DFT results

reactant complex of the gas-phase reaction Ru(cyclo[CHCHCHCHN])(EtCp) + Si(OH)(OSiH3)3 → Ru(EtCp)(OH) + Si(OSiH3)3(cyclo[NCHCHCHCH]), singlet; second reactant: a molecular model of a lone silanol; surface modeled: silica
functional: PW6B95-D3(BJ)//ωB97X-D3(BJ)
remark: not checked against measurements
enthalpy at 298 K relative to the separated reactants: -59.3 kJ/mol

product complex of the vapor-phase ligand redistribution GaF$_{3}$ + SiH$_{2}$Cl$_{2}$ → GaHF$_{2}$ + SiHCl$_{2}$F, singlet
functional: PW6B95-D3(BJ)//ωB97X-D3(BJ)
remark: not checked against measurements
enthalpy at 298 K relative to the separated reactants: -126.5 kJ/mol

gas-phase RuF5···Al(CH3)3 adduct formed prior to ligand exchange to Ru(CH3)F4 and Al(CH3)2F, quartet PES
functional: PBE0-D3(BJ)//ωB97X-D3(BJ)
remark: not checked against measurements
enthalpy at 298 K relative to the separated reactants: -151.9 kJ/mol

reaction intermediate of RhCl(PF3)2 + Al(CH3)3 → Rh(CH3)(PF3)2 + Al(CH3)2Cl (ligand exchange, gas phase), in the singlet state, with the new bonds and those yet to be cleaved
functional: r²SCAN-D4//ωB97X-D3(BJ)
remark: not checked against measurements
enthalpy at 298 K relative to the separated reactants: -163.8 kJ/mol

reactant complex of the gas-phase reaction MoH2Cp2 + Si(OH)(OSiH3)3 → MoHCp2(OH) + SiH(OSiH3)3, singlet; second reactant: a molecular model of a lone silanol; surface modeled: silica
functional: ωB97M-V//ωB97X-D3(BJ)
remark: not checked against measurements
enthalpy at 298 K relative to the separated reactants: -49.8 kJ/mol

the reactant complex of the gas-phase protolysis ScCl3 + HCOOH → Sc(HCOO)Cl2 + HCl, singlet
functional: PW6B95-D3(BJ)//ωB97X-D3(BJ)
remark: not checked against measurements
enthalpy at 298 K relative to the separated reactants: -146.1 kJ/mol

product complex of the gas-phase reaction Si(CH3)3(N(CH3)2) + Si(OH)3(Si(OH)3) → Si(CH3)3(Si(OH)3) + Si(OH)3(N(CH3)2), singlet; second reactant: a molecular model of an oxygen vacancy, which is an Si-Si bond; surface modeled: silica
functional: ωB97M-V//ωB97X-D3(BJ)
remark: not checked against measurements
enthalpy at 298 K relative to the separated reactants: -72.3 kJ/mol

product complex of the vapor-phase ligand redistribution IrF$_{6}$ + Zn(C$_{2}$H$_{5}$)$_{2}$ → Ir(C$_{2}$H$_{5}$)F$_{5}$ + Zn(C$_{2}$H$_{5}$)F, quartet
functional: ωB97M-V//ωB97X-D3(BJ)
remark: not checked against measurements; strong spin-orbit coupling is left out
enthalpy at 298 K relative to the separated reactants: -382.9 kJ/mol

reactant complex (RC) of the oxidative addition Co(CO)$_{2}$(NO)(g) + CH$_{3}$OH(g) → CoH(CH$_{3}$O)(CO)$_{2}$(NO)(g), singlet
functional: PBE0-D3(BJ)//ωB97X-D3(BJ)
remark: not checked against measurements; spin-contaminated
enthalpy at 298 K relative to the separated reactants: -58.8 kJ/mol

the reactant complex of the gas-phase protolysis GaF3 + HCOOH → Ga(HCOO)F2 + HF, singlet
functional: r²SCAN-D4//ωB97X-D3(BJ)
remark: not checked against measurements
enthalpy at 298 K relative to the separated reactants: -152.1 kJ/mol

intermediate in the gas-phase oxidative addition of H$_{2}$ to RuH$_{2}$(PF$_{3}$)$_{3}$ to give RuH$_{4}$(PF$_{3}$)$_{3}$, singlet, with both the old and the new bonds
functional: ωB97M-V//ωB97X-D3(BJ)
remark: not checked against measurements
enthalpy at 298 K relative to the separated reactants: -91.1 kJ/mol

an intermediate of the gas-phase oxidative addition RhCl(PF3)2 + H2 → RhH2Cl(PF3)2, singlet, with both the old and the new bonds
functional: ωB97M-V//ωB97X-D3(BJ)
remark: not checked against measurements
enthalpy at 298 K relative to the separated reactants: -45.5 kJ/mol

TaBr$_{5}$···CH$_{3}$ pre-reaction complex for gas-phase abstraction leading to TaBr$_{4}$ + CH$_{3}$Br, doublet
functional: ωB97M-V//ωB97X-D3(BJ)
remark: not checked against measurements; strong spin-orbit coupling is left out
enthalpy at 298 K relative to the separated reactants: -23.8 kJ/mol

intermediate of the gas-phase ligand exchange Ru(EtCp)2 + AlCl3 → Ru(EtCp)Cl + Al(EtCp)Cl2, singlet, with both the old and the new bonds
functional: ωB97M-V//ωB97X-D3(BJ)
remark: not checked against measurements
enthalpy at 298 K relative to the separated reactants: 40.0 kJ/mol

intermediate species in the vapor-phase ligand exchange of TiF$_{4}$ with Al(CH$_{3}$)$_{3}$ producing Ti(CH$_{3}$)F$_{3}$ and Al(CH$_{3}$)$_{2}$F, singlet, with both the old and the new bonds
functional: r²SCAN-D4//ωB97X-D3(BJ)
remark: not checked against measurements
enthalpy at 298 K relative to the separated reactants: -66.9 kJ/mol

product complex (PC) for the abstraction RuOF$_{4}$(g) + SiCl$_{3}$(g) → RuOF$_{3}$(g) + SiCl$_{3}$F(g), doublet
functional: r²SCAN-D4//ωB97X-D3(BJ)
remark: not checked against measurements
enthalpy at 298 K relative to the separated reactants: -333.4 kJ/mol

reactant complex of the gas-phase abstraction Ir(EtCp)(cod) + H → Ir(cyclo[CH2CH2CHCHCH2CHCHCH])(EtCp) + H2, doublet; cod: 1,5-cyclooctadiene
functional: PW6B95-D3(BJ)//ωB97X-D3(BJ)
remark: not checked against measurements
enthalpy at 298 K relative to the separated reactants: -0.7 kJ/mol

an intermediate of the gas-phase ligand exchange HfF4 + Al(CH3)2Cl → HfClF3 + Al(CH3)2F, singlet, with both the old and the new bonds
functional: ωB97M-V//ωB97X-D3(BJ)
remark: not checked against measurements
enthalpy at 298 K relative to the separated reactants: -115.2 kJ/mol

reactant complex of the gas-phase abstraction Ir(acac)(cod) + OH → Ir(CH3C(O)CHC(CH2)O)(cod) + H2O, doublet; acac: acetylacetonate, cod: 1,5-cyclooctadiene
functional: PW6B95-D3(BJ)//ωB97X-D3(BJ)
remark: not checked against measurements
enthalpy at 298 K relative to the separated reactants: -146.8 kJ/mol

reactant complex of the gas-phase reaction HfCpCl3 + SiF(OSiH3)3 → HfCl3F + Si(OSiH3)3(cyclo[CHCHCHCHCH]), singlet; second reactant: a molecular model of a fluoride; surface modeled: silica
functional: PW6B95-D3(BJ)//ωB97X-D3(BJ)
remark: not checked against measurements
enthalpy at 298 K relative to the separated reactants: -36.9 kJ/mol

the reactant complex of the gas-phase protolysis MoOF4 + HN(CH3)2 → MoO(N(CH3)2)F3 + HF, singlet
functional: PBE0-D3(BJ)//ωB97X-D3(BJ)
remark: not checked against measurements
enthalpy at 298 K relative to the separated reactants: -102.4 kJ/mol

the reactant complex of the gas-phase oxidative addition CoCp(CO) + NH3 → CoH(NH2)Cp(CO), triplet
functional: ωB97M-V//ωB97X-D3(BJ)
remark: not checked against measurements
enthalpy at 298 K relative to the separated reactants: -53.8 kJ/mol

reactant-side complex (gas-phase protolysis, Al(CH$_{3}$)$_{2}$Cl + HCOOH → Al(HCOO)(CH$_{3}$)$_{2}$ + HCl), singlet
functional: r²SCAN-D4//ωB97X-D3(BJ)
remark: not checked against measurements
enthalpy at 298 K relative to the separated reactants: -118.5 kJ/mol

reactant complex (RC) of the oxidative addition Ru(CO)$_{3}$(g) + HCl(g) → RuHCl(CO)$_{3}$(g), singlet
functional: r²SCAN-D4//ωB97X-D3(BJ)
remark: not checked against measurements
enthalpy at 298 K relative to the separated reactants: -73.1 kJ/mol